Calculated properties

| Compound | Symmetry | System | Method | Remark | Result |
|---|---|---|---|---|---|
| Ca4 Se3 | R-3m | (10-11) surface, 7.1 Å film | r²SCAN | doubtful | average DOS within approximately ±0.2 eV of the Fermi level 0.438 states/eV per atom |
| Ni3 Y1 | C2/m | tantalum incorporated on the yttrium sublattice (Ta_{Y}) (16-fold site), 1 in 9 | HSE | doubtful: the cells may be in different spin or electronic states, so their differences needn't come from the stated change | substitution energy E_sub 2.61 eV |
| WMoGe2Si2 | Amm2 | - | GGA-PBEsol | - | average DOS within approximately ±0.4 eV of the Fermi level 0.188 states/eV per atom |
| D019 trititanium aluminide | - | gold incorporated on the titanium sublattice (Au_{Ti}), 1 in 18 | r²SCAN | - | length of lattice vector a 5.752 Å; cell length c 4.620 Å; average nearest-neighbor distance at the 12-coordinate dopant site 2.871 Å; ΔV_atom/V_atom -0.115 % |
| Mn1 Se4 Y2 | I41/amd | iron incorporated on the manganese sublattice (Fe_{Mn}), 1 in 4 | HISS | doubtful | calculated widest DOS gap near the Fermi level EF 1.995 eV; calculated energy gap between occupied and unoccupied states 1.995 eV |
| strontium peroxide (SrO2) | Cmcm | potassium incorporated on the strontium sublattice (K_{Sr}), 1 in 12 | r²SCAN+D3(BJ) | - | total magnetization of the cell 0.985 Bohr magnetons; highest spin moment of any atom 0.182 Bohr magnetons |
| Al2 As1 In3 N4 | R3m | (11-20) surface, 7.0 Å film | GGA-PBEsol | - | CBM depth below vacuum 4.64 eV |
| Ag5 Ba6 Ga1 | C2/m | neutral vacancy on the silver sublattice (V_{Ag}) (site 3 of 3), 24-atom cell | rev-vdW-DF2 | - | average DOS within approximately ±0.4 eV of the Fermi level 0.790 states/eV per atom |
| La3 Pd1 | Pnma | (100) surface, 7.2 Å film | r²SCAN | - | nearest-neighbor distance averaged over all atoms 2.900 Å; geometric slab thickness excluding atomic radii 6.456 Å; shortest interatomic distance 2.782 Å |
| LiInSi2O6 pyroxene | - | (001) surface, 10.1 Å film | DFT-LDA | - | ionization potential 6.32 eV |
| In2 Ti3 | R-3m | (0001) surface, 4.9 Å film | r²SCAN | doubtful | WF 4.38 eV |
| B4 Ga1 P5 | Imm2 | aluminum incorporated on the boron sublattice (Al_{B}) (site 1 of 2), 1 in 12 | DFT-LDA | - | calculated widest DOS gap near the Fermi level EF 0.440 eV; calculated energy gap between occupied and unoccupied states 0.440 eV |